{"formula": "MgCuGaSe3", "sg": "Cm, no. 8", "xc": "hybrid DFT (HSE06)", "formation energy [eV/atom]": -0.87}
{"formula": "Y2ScCuAg2O6", "sg": "C2, no. 5", "xc": "hybrid DFT (HSE06)", "remark": "doubtful: it includes the strain energy of another functional's geometry", "energy of mixing from Y2ScCu3O6 and Y2ScAg3O6 in the C2/m structure [meV/atom]": 13.33}
{"formula": "BaSrCa3Te5", "sg": "Cm, no. 8", "xc": "DFT (r2SCAN)", "hole mass (harmonic mean over directions) [m_e]": 0.377, "shear modulus (Hill average) [GPa]": 22.80, "Young's modulus (Hill average) [GPa]": 56.53, "highest zone-centre vibration of the computed cell [cm⁻¹]": 185.2, "energy of mixing from BaCa4Te5 and BaSr4Te5 in the C2/m structure [meV/atom]": 5.579, "Poisson's ratio (Hill average)": 0.240}
{"formula": "Ni2PtAg3Bi6", "sg": "R-3", "case": "-0.5% biaxial strain in the (0001) plane", "xc": "optB88-vdW", "density of states within about 0.4 eV of the Fermi level [states/eV per atom]": 0.398}
{"formula": "Sr2NbSnO6", "sg": "I4/m, no. 87", "xc": "PBEsol+U", "volume [Å³/atom]": 13.7}
{"formula": "MgCd3Se3Te", "sg": "P3m1, no. 156", "xc": "DFT (r2SCAN)", "electron effective mass [m_e]": 0.12}
{"formula": "HfGeO4", "sg": "I4_1/amd, no. 141", "xc": "DFT-LDA", "remark": "doubtful: it includes the strain energy of another functional's geometry", "formation energy [eV/atom]": -2.96}
{"formula": "Mn4Pt4BiSb3", "sg": "P-43m", "xc": "PET-OMat-S (machine-learned potential)", "shear modulus (Hill average) [GPa]": 35.90, "Young's modulus (Hill average) [GPa]": 96.39, "elastic constant C11 [GPa]": 139.9, "elastic constant C12 [GPa]": 83.01, "elastic constant C44 [GPa]": 41.95, "Poisson's ratio (Hill average)": 0.343}
{"formula": "PbRu2O6", "sg": "P-31m, no. 162", "case": "on the lattice of PbMn2O6", "xc": "HSE12s", "remark": "doubtful", "calculated smallest direct gap [eV]": 0.546}
{"formula": "SrHgAsI", "sg": "R-3m", "xc": "optB88-vdW", "remark": "without LO-TO splitting", "highest zone-center phonon [cm-1]": 161}
{"formula": "perovskite KTaO3", "case": "+2.4% uniaxial strain along [001]", "xc": "DFT (r2SCAN)", "remark": "without LO-TO splitting", "highest zone-center phonon [cm-1]": 531, "observed": "unstrained KTaO3 (cubic perovskite, Pm-3m): highest zone-centre phonon 838 cm⁻¹ (232 K, infrared reflectance)"}
{"formula": "HfAuCoZn", "sg": "F-43m, no. 216", "xc": "DFT (PBEsol)", "remark": "not the ground state", "largest spin moment on one atom [μB]": 0.860}